r²SCAN run on GaN(0001), with H on three in four of the top Ga atoms, recoil ejection of H from the surface, H knocked outward at 0° to the surface normal, no atom higher, 1 H-Ga bond to the substrate, 1.05 nm² supercell at 0 K (remark: on a coarse k-mesh that may miss the band edges) finished: calculated VBM–CBM gap of the slab before the recoil kick = 2.70 eV